Computed values

With LAK on r2SCAN geometries, we obtain for CdTe (F-43m) at a substitutional Br doping level of 4.5×10²⁰ cm⁻³ (Te-site dopant fraction x = 3.12%) (neutral dopants in a periodic supercell, lattice constants fixed at the undoped r2SCAN+rVV10 values, without SOC) (remark: not checked against measurements) a doping-induced valence band edge shift (aligned at the host cores) of -0.058 eV, a Bloch character retained by the valence band edge of 96 %, a Br-projected weight of the valence-band edge of 0.5 %, a ΔE_CBM (doped minus undoped, host cores aligned) of -0.118 eV, an unfolded spectral weight of the conduction band minimum of 96 % and a Br character of the CBM of 1.3 %.
With TASK on r2SCAN geometries, we obtain for Si3Ge (P-4m2) doped with indium to 1.9×10²⁰ cm⁻³ (0.521% of the silicon sites) (ordered alloy, periodic neutral dopants, site beside 2 Si and 2 Ge, undoped r2SCAN lattice, site symmetry mm2, no SOC) (remark: not checked against measurements; another form is close in energy, and other methods may prefer it) a doping-induced valence band edge shift (aligned at the host cores) of 0.077 eV, a Bloch character retained by the valence band edge of 84 %, an In-projected weight of the valence-band edge of 3.3 %, a ΔE_CBM (doped minus undoped, host cores aligned) of 0.013 eV, an unfolded spectral weight of the conduction band minimum of 99 % and an In character of the CBM of 0.3 %.